C-type scandia, complex of aluminum at the scandium position and fluorine at the oxygen position, charge -1, C1 symmetry | r2SCAN meta-GGA | ⟨d(Al–O)⟩ (defect Al, 2 neighbors, 80-site cell, 1 k-point) 1.904 Å | F-Al bond distance at the defect in the 80-site cell with one k-point 1.950 Å | net μ_spin 0 Bohr magnetons